skutterudite Ir₂Sn₃S₃
functional: r2SCAN
shear modulus: 67 GPa
Young's modulus: 168 GPa

Ba₅Sb₂O₂ [P4/mmm]
functional: r2SCAN+rVV10
volume: 33.1 Å³/atom

Sb5Se5S2 [P-3m1]
functional: r2SCAN+rVV10
formation energy: -0.21 eV/atom

RbMoO₅PCl [P4/nmm]
functional: r2SCAN+U
magnetic moment: 0.00 μB/atom

CuNi₃ [Pm-3m]
functional: r2SCAN
calculated band gap: 0.00 eV

BaTa6O16 [Amm2]
functional: r2SCANh, of the electrons alone, at long wavelengths
birefringence: 0.248
refractive index: 2.178

SnNi₂Mg₂ [P-3m1]
functional: r2SCAN+rVV10
magnetic moment: 0.00 μB/atom

CuNi2Mn3(PO4)6 [R3]
functional: r2SCAN
density: 3.72 g/cm³
energy above competing phases: 54 meV/atom
cohesive energy: 5.10 eV/atom

Ir₂Ni [Pnma]
functional: r2SCAN
volume: 13.2 Å³/atom

CuTmTe₂ [P3m1]
functional: r2SCAN
volume: 27.5 Å³/atom

MgCu₂GeTe₄ [I-42m], temperature: 300, mass of: Mg, mass: 112.4
functional: Boltzmann equation in r2SCAN+rVV10, with Mg's mass set to 112.4
mean lattice thermal conductivity at 300 K by the Boltzmann equation in r2SCAN, with one element's mass changed: 5.03 W/(m K)
lattice thermal conductivity in its best direction at 300 K by the Boltzmann equation in r2SCAN, with one element's mass changed: 5.39 W/(m K)
lattice thermal conductivity in its worst direction at 300 K by the Boltzmann equation in r2SCAN, with one element's mass changed: 4.31 W/(m K)
ratio of the best direction's lattice thermal conductivity to the worst's at 300 K by the Boltzmann equation in r2SCAN, with one element's mass changed: 1.25
mean lattice thermal conductivity with one isotope of each element at 300 K by the Boltzmann equation in r2SCAN, with one element's mass changed: 5.12 W/(m K)
mean width of the phonons, as a share of their frequency, at 300 K by the Boltzmann equation in r2SCAN, with one element's mass changed: 1.58 %

Zn₂CdTe₃ [Imm2]
functional: HSEsol
static dielectric constant: 10.0

BiSb₃Te₃ [R3m]
functional: r2SCAN+rVV10
bulk modulus: 34 GPa

InGeS₃ [P-31m]
functional: r2SCAN+rVV10
formation energy: -0.57 eV/atom

CuAu-ordered InAlAs2 [P-4m2]
functional: HSEsol, of the electrons alone, at long wavelengths
birefringence: 0.002
refractive index: 3.087

GdRbSe₂ [R-3m]
functional: r2SCAN
largest atomic moment: 6.99 μB
magnetisation: 0.00 T
lead of parallel spins over the best other order: -2 meV per magnetic atom

RhLi₄H₄ [I4/m]
functional: r2SCAN
bulk modulus: 42 GPa

TaNbB [Cmcm], (001) surface
functional: r2SCAN+rVV10
surface energy: 3.42 J/m2

Sr₂NI [R-3m], (10-14) facet
functional: r2SCAN+rVV10
ionization potential: 3.47 eV

BaSiN2 [Cmce], temperature: 300, mass of: Ba, mass: 40.0
functional: Boltzmann equation in r2SCAN, with Ba's mass set to 40
mean lattice thermal conductivity at 300 K by the Boltzmann equation in r2SCAN, with one element's mass changed: 9.52 W/(m K)
lattice thermal conductivity in its best direction at 300 K by the Boltzmann equation in r2SCAN, with one element's mass changed: 12.09 W/(m K)
lattice thermal conductivity in its worst direction at 300 K by the Boltzmann equation in r2SCAN, with one element's mass changed: 5.52 W/(m K)
ratio of the best direction's lattice thermal conductivity to the worst's at 300 K by the Boltzmann equation in r2SCAN, with one element's mass changed: 2.19
mean lattice thermal conductivity with one isotope of each element at 300 K by the Boltzmann equation in r2SCAN, with one element's mass changed: 9.57 W/(m K)
mean width of the phonons, as a share of their frequency, at 300 K by the Boltzmann equation in r2SCAN, with one element's mass changed: 1.14 %

BiCaLi [Pnma]
functional: HSE06
magnetic moment: 0.00 μB/atom

TmZr2Sn [Cmcm]
functional: r2SCAN
product of λ and the phonons' mean square energy: 57.4 meV²
logarithmic mean energy of the phonons that couple in r2SCAN: 15.2 meV

Cu₇Ni [R-3m]
functional: r2SCAN
redness a* less yellowness b*: -6.4

Y3Ga5O12 [Ia-3d]
functional: r2SCAN
density: 5.79 g/cm³
energy above competing phases: -49 meV/atom
cohesive energy: 5.85 eV/atom
experimental value: density = 5.794 g/cm³ (cubic)

NiMgO₂ [P4/mmm]
functional: r2SCAN+U
free path beyond which half of the heat is carried at 300 K by the Boltzmann equation in r2SCAN+U: 193.4 nm
share of the heat-carrying phonons' scattering that is by four-phonon collisions at 300 K by the Boltzmann equation in r2SCAN+U: 7.1 %

Nb₂Ti₂C₃ [C2/m], (31-1) facet
functional: r2SCAN
surface energy: 2.02 J/m2

antiperovskite TlTi₃N, (100) facet
functional: PBEsol
surface energy: 1.73 J/m2

ZnCu₂SiSe₂S₂ [C2]
functional: HSE06
magnetic moment: 0.00 μB/atom

CoFe₃ [P4/mmm]
functional: r2SCAN, from the optical spectrum
plasma energy of the free electrons: 6.31 eV

Bi₂Si₃O₉ [P6₃/m]
functional: HSE06
electronic permittivity: 3.20
lowest optical vibration at Γ: 63 cm⁻¹
highest vibration at Γ, with the longitudinal shift: 1107 cm⁻¹

Lu₂O₂Se [P-3m1]
functional: r2SCAN, averaged at 300 K, over all directions
mean hole mass: 0.72 mₑ

K₃P [P6₃/mmc]
functional: HSE06+D3
magnetic moment: 0.00 μB/atom